Calculated properties

tetragonal intermetallic Sc2TaMn3 (space group #123) | DFT-r2SCAN | density of electronic states g(E) within roughly 0.2 eV on either side of the Fermi level 1.203 states/eV per atom | spin polarization near the Fermi level -42.33 %
tetragonal intermetallic Sc3Ru2Ga (space group #123), +2% isotropic strain within the (001) plane | TM | density of electronic states g(E) within roughly 0.2 eV on either side of the Fermi level 0.501 states/eV per atom | strain energy 8.880 meV/atom | mean in-plane stress (negative in compression) 4.136 GPa
monoclinic intermetallic Ag4NiIn3 (space group #10), biaxially strained by +3% in the (100) plane, cell otherwise fixed | DFT-PBEsol | density of electronic states g(E) within roughly 0.2 eV on either side of the Fermi level 0.353 states/eV per atom | strain energy 18.32 meV/atom | mean in-plane stress (negative in compression) 5.020 GPa
tetragonal intermetallic LaCu2Ga2 (space group #129) | PBEsol+U | density of electronic states g(E) within roughly 0.2 eV on either side of the Fermi level 0.669 states/eV per atom
La3Ni2Ge2 (space group Immm) | r²SCAN+rVV10 | density of electronic states g(E) within roughly 0.2 eV on either side of the Fermi level 0.764 states/eV per atom
tetragonal vanadium cobalt nickel silicide V2CoNiSi2 (space group #115), +0.5% isotropic strain within the (001) plane | mBEEF | density of electronic states g(E) within roughly 0.2 eV on either side of the Fermi level 0.512 states/eV per atom | largest on-site spin moment 0.648 μB
monoclinic intermetallic FeAuBi4 (space group #10), at the lattice parameters of FeAuSb4 | DFT-r2SCAN | density of electronic states g(E) within roughly 0.2 eV on either side of the Fermi level 0.416 states/eV per atom
cubic intermetallic La3RuPb (space group #221) | SOGGA | density of electronic states g(E) within roughly 0.2 eV on either side of the Fermi level 0.599 states/eV per atom | G_Hill 27.98 GPa | modulus of elasticity (Hill average) 72.39 GPa | elastic constant C11 103.3 GPa | elastic constant C12 36.08 GPa | elastic constant C44 24.74 GPa
inverse Heusler Ti2FeGa (space group F-43m), +1.2% uniaxial strain along [111] | SCAN | density of electronic states g(E) within roughly 0.2 eV on either side of the Fermi level 1.618 states/eV per atom | mean Fermi speed 1.525 10⁵ m/s
trigonal molybdenum silicide Mo2Si (space group #162) | DFT-PBEsol | density of electronic states g(E) within roughly 0.2 eV on either side of the Fermi level 0.469 states/eV per atom
orthorhombic intermetallic Cu3Co (space group #71) | N12 | density of electronic states g(E) within roughly 0.2 eV on either side of the Fermi level 0.922 states/eV per atom | mean Fermi speed 2.690 10⁵ m/s | spin polarization near the Fermi level -62.30 % | largest on-site spin moment 1.247 μB
tetragonal iridium tin boride Ir2SnB2 (space group #139) | DFT (LDA) | density of electronic states g(E) within roughly 0.2 eV on either side of the Fermi level 0.315 states/eV per atom
trigonal Zr3Se2Te4 (space group #164) | HSE06+D3(BJ) | density of electronic states g(E) within roughly 0.2 eV on either side of the Fermi level 0.210 states/eV per atom | G_Hill 30.44 GPa | modulus of elasticity (Hill average) 72.19 GPa | elastic constant C11 94.55 GPa | elastic constant C12 16.23 GPa | elastic constant C13 15.57 GPa
tetragonal intermetallic Fe5Co3PtNi (space group #99), -1.5% axial strain along [110] at fixed cross-section | DFT-PBEsol | density of electronic states g(E) within roughly 0.2 eV on either side of the Fermi level 0.871 states/eV per atom | spin polarization near the Fermi level -59.20 % | largest on-site spin moment 2.691 μB | strain energy 2.648 meV/atom | uniaxial tensile stress (negative in compression) -4.844 GPa
orthorhombic intermetallic ScCuGa2 (space group #63) | DFT-PBEsol | density of electronic states g(E) within roughly 0.2 eV on either side of the Fermi level 0.427 states/eV per atom | G_Hill 60.37 GPa | modulus of elasticity (Hill average) 152.2 GPa | ν (Hill average) 0.260 | longitudinal wave speed c_L in a polycrystal 5.310 km s⁻¹ | transverse acoustic velocity v_T in polycrystalline form 3.023 km s⁻¹
NbRuMo6 (space group P4/mmm) | DFT-HSE06 | density of electronic states g(E) within roughly 0.2 eV on either side of the Fermi level 0.606 states/eV per atom
MnCoB2 (space group Pmc21) | mBEEF | density of electronic states g(E) within roughly 0.2 eV on either side of the Fermi level 0.361 states/eV per atom | spin polarization near the Fermi level -54.52 % | largest on-site spin moment 2.216 μB
orthorhombic intermetallic MnAu5 (space group #65) | DFT-PBEsol | density of electronic states g(E) within roughly 0.2 eV on either side of the Fermi level 0.390 states/eV per atom | spin polarization near the Fermi level -21.98 % | G_Hill 30.55 GPa | modulus of elasticity (Hill average) 86.25 GPa | largest on-site spin moment 4.123 μB | ν (Hill average) 0.412
trigonal mercury zinc telluride Hg2ZnTe3 (space group #164) | MGGAC (remark: doubtful) | density of electronic states g(E) within roughly 0.2 eV on either side of the Fermi level 0.480 states/eV per atom
rhombohedral intermetallic Sc4PdPt3 (space group #166) | DFT-PBEsol | density of electronic states g(E) within roughly 0.2 eV on either side of the Fermi level 0.636 states/eV per atom
trigonal intermetallic Cu7Ag2 (space group #162) | DFT (LDA) (remark: doubtful) | density of electronic states g(E) within roughly 0.2 eV on either side of the Fermi level 0.263 states/eV per atom
tetragonal niobium silicide Nb3Si2 (space group #127) | DFT-HSE06 | density of electronic states g(E) within roughly 0.2 eV on either side of the Fermi level 0.536 states/eV per atom | G_Hill 125.5 GPa | modulus of elasticity (Hill average) 314.3 GPa | elastic constant C11 369.1 GPa | elastic constant C12 163.6 GPa | elastic constant C13 128.1 GPa
Ga4SeTe5 (space group Imm2) | DFT-r2SCAN | density of electronic states g(E) within roughly 0.2 eV on either side of the Fermi level 0.442 states/eV per atom
Li8Hg (space group I4/mmm) | DFT-HSE06 (remark: doubtful: the k-mesh, or the interpolation on it, may be too coarse) | density of electronic states g(E) within roughly 0.2 eV on either side of the Fermi level 0.324 states/eV per atom